DFT results

Within DFT-r2SCAN, hexagonal Mg14ZnBi (P-6m2) is found to have a resistivity × MFP, worst axis of 17.7 ×10⁻¹⁶ Ω m².